Crystal & Space group & Method & Result \\
\hline
Al9 Mg1 Pd2 & I4₁/amd & r2SCAN meta-GGA & distance between the nearest palladium and aluminum atoms 2.60 Å; minimum Al–Al interatomic distance 2.65 Å; distance between the nearest magnesium and aluminum atoms 3.21 Å \\
Ag1 Ba1 Pt1 & P6̄m2 & r2SCAN meta-GGA & distance between the nearest platinum and silver atoms 2.69 Å; distance between the nearest barium and platinum atoms 3.46 Å \\
Na₂NiV₂O₄F₆·2H₂O & P2₁/c & r2SCAN+U & distance between the nearest oxygen and hydrogen atoms 0.97 Å; distance between the nearest vanadium and oxygen atoms 1.62 Å; distance between the nearest vanadium and fluorine atoms 1.86 Å; distance between the nearest nickel and oxygen atoms 2.00 Å; distance between the nearest sodium and fluorine atoms 2.24 Å \\
CaY2 & Cmcm & r2SCAN meta-GGA & minimum Y–Y interatomic distance 3.56 Å; minimum Ca–Ca interatomic distance 3.69 Å \\
Cu4 Ti3 & I4/mmm & r2SCAN meta-GGA & minimum Cu–Cu interatomic distance 2.54 Å; distance between the nearest titanium and copper atoms 2.61 Å \\
cobalt(IV) oxide & C2/m & r2SCAN+U+rVV10 & distance between the nearest cobalt and oxygen atoms 1.86 Å \\
La2 Pd5 Zn3 & Ibam & r2SCAN meta-GGA & distance between the nearest palladium and zinc atoms 2.51 Å; distance between the nearest lanthanum and palladium atoms 3.02 Å \\
Ca1 N1 Sr1 & P2₁/m & r2SCAN+rVV10 & distance between the nearest calcium and nitrogen atoms 2.42 Å; distance between the nearest strontium and nitrogen atoms 2.58 Å \\
Fe2 Hf1 Sb1 & Fm3̄m & r2SCAN meta-GGA & distance between the nearest iron and hafnium atoms 2.70 Å; distance between the nearest iron and antimony atoms 2.70 Å \\
Ir1 Se6 Ti3 & R3̄ & r2SCAN meta-GGA & distance between the nearest iridium and selenium atoms 2.53 Å; distance between the nearest titanium and selenium atoms 2.56 Å \\
Ga2 Mg1 Zr2 & P4/mbm & r2SCAN meta-GGA & minimum Ga–Ga interatomic distance 2.47 Å; distance between the nearest zirconium and gallium atoms 2.77 Å; distance between the nearest magnesium and gallium atoms 2.81 Å \\
Pt2 Zn1 & C2/m & r2SCAN meta-GGA & distance between the nearest platinum and zinc atoms 2.66 Å; minimum Pt–Pt interatomic distance 2.71 Å \\
I6 O18 Rb3 Y1 & P1̄ & r2SCAN meta-GGA & distance between the nearest iodine and oxygen atoms 1.80 Å; distance between the nearest yttrium and oxygen atoms 2.20 Å; distance between the nearest rubidium and oxygen atoms 2.81 Å \\
Pt4 Si1 Sr4 & P4₂/n & r2SCAN meta-GGA & distance between the nearest platinum and silicon atoms 2.33 Å; distance between the nearest strontium and platinum atoms 3.10 Å \\
Li2 Pu1 S4 Tl2 & C2/m & r2SCAN meta-GGA & distance between the nearest lithium and sulfur atoms 2.41 Å; distance between the nearest plutonium and sulfur atoms 2.71 Å; distance between the nearest thallium and sulfur atoms 3.26 Å \\
In1 Nb6 Sn1 & Amm2 & r2SCAN meta-GGA & minimum Nb–Nb interatomic distance 2.80 Å; distance between the nearest niobium and indium atoms 2.86 Å; distance between the nearest niobium and tin atoms 2.87 Å \\
niobium oxide trifluoride & P1̄ & r2SCAN+rVV10 & distance between the nearest niobium and oxygen atoms 1.80 Å; distance between the nearest niobium and fluorine atoms 1.85 Å \\
Cr1 O5 Si1 Zn1 & P1̄ & r2SCAN+U & distance between the nearest silicon and oxygen atoms 1.62 Å; distance between the nearest chromium and oxygen atoms 1.84 Å; distance between the nearest zinc and oxygen atoms 1.97 Å \\
La2 Pt6 Zn1 & P3̄m1 & r2SCAN meta-GGA & distance between the nearest platinum and zinc atoms 2.56 Å; distance between the nearest lanthanum and platinum atoms 2.99 Å \\
silver(II) sulphate & I4̄ & r2SCAN meta-GGA & distance between the nearest sulfur and oxygen atoms 1.48 Å; distance between the nearest silver and oxygen atoms 2.17 Å \\
Au2 Ge1 Sn1 & R3̄m & r2SCAN meta-GGA & distance between the nearest gold and germanium atoms 2.68 Å; distance between the nearest gold and tin atoms 2.85 Å \\
CsNaZnCl4 & P21/m & r2SCAN+rVV10 & distance between the nearest zinc and chlorine atoms 2.23 Å; distance between the nearest sodium and chlorine atoms 2.70 Å; distance between the nearest cesium and chlorine atoms 3.30 Å \\
Ga3 Sc5 Y1 & P6₃/mcm & r2SCAN meta-GGA & distance between the nearest scandium and gallium atoms 2.74 Å; minimum Sc–Sc interatomic distance 3.13 Å; minimum Y–Y interatomic distance 3.13 Å \\
Al4 In1 Ni5 & P4/mmm & r2SCAN meta-GGA & distance between the nearest nickel and aluminum atoms 2.45 Å; distance between the nearest nickel and indium atoms 2.73 Å \\